Q: What does LDA give for Cu3Ge (I4/mmm, #139)?
A: The calculated band gap is 0.00 eV.